{"compound": "monoclinic TiPt2Ge3", "space_group": "Pm", "method": "MS-PBEl", "remark": "doubtful: it includes the strain energy of another functional's geometry", "ΔE_f [eV/atom]": -0.5}
{"compound": "orthorhombic Y3Sc2AlN6", "space_group": "Cmmm", "method": "SG4", "ΔE_f [eV/atom]": -1.5}
{"compound": "rhombohedral SnCd3S2Se2", "space_group": "R3m", "method": "DFT-r2SCAN", "ΔE_f [eV/atom]": -0.6}
{"compound": "cubic CaAgP", "space_group": "F-43m", "method": "DFT-r2SCAN", "ΔE_f [eV/atom]": -0.6}
{"compound": "tetragonal HfTaMoRu", "space_group": "P4mm", "method": "MS0", "ΔE_f [eV/atom]": -0.4}
{"compound": "tetragonal ScLa2Y", "space_group": "P4/mmm", "method": "PET-OMAD-S (machine-learned potential)", "remark": "doubtful: it relaxed to a cell whose proportions differ from the given one's by over 8%", "ΔE_f [eV/atom]": 0.2}
{"compound": "rhombohedral K4AgCl5", "space_group": "R-3m", "method": "DFT-PBEsol", "ΔE_f [eV/atom]": -1.7}
{"compound": "YRhF6", "space_group": "R-3", "method": "DFT-r2SCAN", "ΔE_f [eV/atom]": -3.1}
{"compound": "tetragonal Pt5Au4", "space_group": "I4/mmm", "method": "DFT-r2SCAN", "ΔE_f [eV/atom]": 0.1}
{"compound": "tetragonal BeZn3S4", "space_group": "I-42m", "method": "BLYP", "remark": "doubtful: it includes the strain energy of another functional's geometry", "ΔE_f [eV/atom]": -0.9}
{"compound": "hexagonal Zr2Zn2GaSn", "space_group": "P-6m2", "method": "DFT-PBEsol", "ΔE_f [eV/atom]": -0.4}
{"compound": "monoclinic C2Br4S2", "space_group": "P2_1/c", "method": "mBEEF", "remark": "doubtful: it includes the strain energy of another functional's geometry", "ΔE_f [eV/atom]": 0.2}
{"compound": "monoclinic BaBiAs", "space_group": "P2_1/m", "method": "SevenNet-0 (machine-learned potential)", "remark": "doubtful", "ΔE_f [eV/atom]": -0.8}
{"compound": "tetragonal TiPt2Ni", "space_group": "I-4m2", "method": "N12", "ΔE_f [eV/atom]": -0.7}
{"compound": "hexagonal CaCuAs", "space_group": "P6_3/mmc", "method": "PET-OMAD-S (machine-learned potential)", "ΔE_f [eV/atom]": -0.8}
{"compound": "rhombohedral ordered Hg0.4Zn0.6S0.2Te0.8", "space_group": "R3m", "method": "r2SCAN+rVV10", "ΔE_f [eV/atom]": -0.4}